Calculated properties

r²SCAN run on Al3C3Cr4Ti2 (C2/c, No. 15) finished: highest spin moment in any atom-centred sphere = 1.31 μB, energy of the lowest competing magnetic order relative to the lowest altermagnetic order = -91 meV per magnetic atom
r²SCAN+rVV10 run on AuBeCsS2 (Cmme, No. 67) finished: enthalpy of formation = -1.02 eV/atom
r²SCAN run on Pr2Sc3Si4 (Pnma, No. 62) finished: g(EF) = 0.79 per eV per atom
r²SCAN+U+rVV10 run on K2TlWBr8 (P-1) finished: electron effective mass at 9° from the c axis = 1.7 m_0, effective electron mass at 26° to the b* axis = 4.8 m_0, me* (22° from [1−10]) = 27 m_0